Formula & Case & Theory & Remark & Result \\
\hline
a-Al2O3 with an OH site density of 7.2 sites/nm² & reaction OH* + benzotriazole → C6H4N3* + H2O, 1.11 nm² periodic slab, gas held at 10 Pa & transition-state theory on ωB97M-V//r2SCAN+rVV10 & not checked against measurements; one patch of a glass that a learned potential made; other bonds change too; the slab has a lower form & −kB d ln k_des/d(1/T) of the gaseous product at 250 °C 0.67 eV; common logarithm of k_des in s⁻¹ for the volatile product at 250 °C 10.9 \\
a-HfAl2O5 & reaction Hf-O + H2O → Hf-OH + H-O of one molecule with one Hf-O bond, a single bond of length 2.07 Å selected for low TS energy, target Hf bound to 7 O, departing O bound to 2 Al plus 1 Hf at 103° and 104° from the bond & r2SCAN+rVV10 & this method missed its lab check on reaction energies; a learned potential made the glass; other bonds change too; the search is unsure in glasses with a metal; the attacked bond doesn't fully break; includes a lasting rearrangement of the glass & Gibbs energy of reaction ΔrG (25 °C, all partial pressures 1 bar) -0.26 eV; Gibbs energy of reaction ΔrG (400 °C, all partial pressures 1 bar) 0.36 eV; Gibbs energy of reaction ΔrG (900 °C, all partial pressures 1 bar) 1.14 eV \\
the aqueous cleavage of the Hf-O bond of Hf(OH)3-OHf(OH)3 (a cluster model of HfO2) by HF & 3 further explicit waters, etchant at 1 mol/L, a path on which the metal first binds the new group & ωB97M-V/C-PCM//B3LYP-D4 & this method missed its lab check; the metal has fewer neighbors than in many solids, so may react far more easily than its film; the metal may hold too few waters; ωB97M-V's barriers on metals are below measured ones; forms with a further bridge, which can be much lower, were left out & ΔG‡ at 25 °C (maximum rise in G from the reactants or any prior minimum) 69.4 kJ/mol; log10(k_Eyring/s⁻¹) per bond at 25 °C with 1 mol/L etchant 0.6 \\
AlMe adsorbed on bare Cu(111) & adsorbed without dissociation, 1.14/nm² & r2SCAN+rVV10 & - & E_def(surface) 0.02 eV; adsorbate preparation energy 0.02 eV; interaction energy of adsorbate and substrate frozen in their adsorbed geometries -3.36 eV; nonlocal dispersion contribution to the adsorption energy -0.23 eV; ΔE_ZPE on adsorption 0.08 eV; largest harmonic wavenumber of the adsorbed species 3100 cm^-1 \\
antipolar orthorhombic (Pbca) Hf0.5Zr0.5O2 doped with 6.25 cat.% Al, charge-compensated by oxygen vacancies on 1.56% of the O sites & epitaxially strained to the (001) plane of the polar phase at +3% biaxial strain, in its own lowest-energy orientation, single Hf15Zr15Al2O63 SQS & DFT (LDA) & not checked against measurements & computed band gap Eg (counting any defect levels) 3.6 eV \\
polar orthorhombic (Pca21) ZrO2 with Sr on 3.12% of the cation sites and compensating vacancies on 1.56% of the O sites & epitaxially strained to the (001) plane of the polar phase at -1% biaxial strain, in its own lowest-energy orientation, single Zr31SrO63 SQS & DFT-PBEsol & not checked against measurements & pseudocubic lattice parameter, shortest axis 5.005 Å; intermediate pseudocubic lattice parameter 5.129 Å; long-axis lattice parameter of the pseudocubic cell 5.214 Å \\
a-SiO2 with an OH site density of 4.1 sites/nm² & reaction [C2F3O2]* + Ru(tmm)(CO)3 → [C2F3O2]Ru(tmm)(CO)2* + CO (Ru(tmm)(CO)3 = tricarbonyl(trimethylenemethane)ruthenium) at a full inhibitor layer of CF3COOH (bound by CF3COOH + OH* → C2O2F3* + H2O; 3.4 per nm²), less one molecule per cell,, 1.45 nm² periodic slab, gas held at 10 Pa & transition-state theory on rev-vdW-DF2//r2SCAN+rVV10 & not checked against measurements; an unconfirmed saddle; one patch of a glass that a learned potential made; the slab has a lower form; with estimated vibrations & lg(r_net / s⁻¹) per site, competing pathways excluded, T = 150 °C -17.7; lg(r_net / s⁻¹) per site, competing pathways excluded, T = 250 °C -14.7; lg(r_net / s⁻¹) per site, competing pathways excluded, T = 350 °C -12.6 \\
substitutional C on the Te site in freestanding 2H-WTe2 monolayer & - & DFT-HSE06 & - & most stable charge state for EF at midgap 0.00 e; maximum stable defect charge q_max 0.00 e; q_min (stable charge states) -1 e \\
reaction Ru(EtCp)(dmpd)* → Ru(CH3C(CH)CHC(CH2)CH3)(EtCp)* + H* on Ru(0001) precovered with 3.8 NH per nm² & 1.59 nm² cell, dmpd: 2,4-dimethylpentadienyl & rev-vdW-DF2 & this method missed its lab check on clean surfaces' barriers; any barrier to entering the layer is left out & saddle-point energy with respect to the gaseous reactant -0.25 eV \\
gas-phase ion-pair formation e⁻ + c-C4H2F4 → C4HF4⁺ (SMILES FC1(F)[C]=CC1(F)F) (rearranged) + H⁻ + e⁻ & parent molecule: 3,3,4,4-tetrafluorocyclobutene & B2GP-PLYP-D3(BJ)//ωB97X-D3(BJ) & not checked against measurements & thermochemical threshold Eth(0 K) 11.99 eV \\
surface reaction CH2OH* → HCHO* + H* on the Si-terminated PtSi(011) surface (axes b < a < c) & - & harmonic transition-state theory on RPBE//rev-vdW-DF2 & - & log₁₀ of the forward rate constant kf (s⁻¹) at 200 °C 2.6; log₁₀ of the forward rate constant kf (s⁻¹) at 300 °C 4.1; log₁₀ of the forward rate constant kf (s⁻¹) at 400 °C 5.3; lg(k_rev/s⁻¹) at 300 °C, site-normalised, unit coverages -2.4 \\
amorphous In-Zn oxide (In:Zn = 1:1) & Zn atom (neighbours O at 1.96, 1.97 and 1.98 Å; H at 1.76 Å; nearest metal Zn at 2.76 Å; 1.76 Å from the defect) at an O vacancy holding one H (charge +1; as H on metal; the missing O was bonded to 1 In and 3 Zn; nearest metals Zn at 1.7 Å, In at 2.2 Å, Zn at 2.4 Å, Zn at 2.5 Å and In at 3.3 Å) & r2SCAN ΔSCF & not checked against measurements; a learned potential made the glass; without the cell's charged background, about 0.2 eV higher per unit of positive charge & ΔBE(Zn 2p) relative to the Zn mean in the defect-free film 0.10 eV \\